{"compound": "2H-molybdenum disulfide", "system": "Na(Mo) defect, 1 of 18 replaced", "method": "r2SCAN+rVV10", "remark": "doubtful: the moment doesn't fit the electron count, so bands are partly filled on this k-mesh", "net μ_spin per cell [μ_B]": 1.121, "largest local spin magnetic moment μ_spin [μ_B]": 0.145}
{"compound": "Mg2BeCd3Te6", "space_group": "No. 156", "method": "WC", "theoretical largest gap near E_F [eV]": 1.107, "theoretical E_LUMO − E_HOMO [eV]": 1.107}